First-principles data

Calculations on H* on I-precovered, Si-terminated tetragonal MoSi2(112) (5.6 I/nm²) (1.24 nm² surface supercell) with rev-vdW-DF2 (remark: the surface itself rearranges; the search may have missed a lower arrangement of the layer) yield a shortest bond from adsorbate H to surface Si of 1.77 Å and a shortest bond from adsorbate H to surface Mo of 1.80 Å.